Calculated properties

Formula; System; Method; DOS near EF (about ±0.2 eV) [states/eV per atom]
NiZr; slab cut parallel to the (001) plane, about 8 Å thick, with Pt for the outermost Ni; DFT-PBEsol; 0.896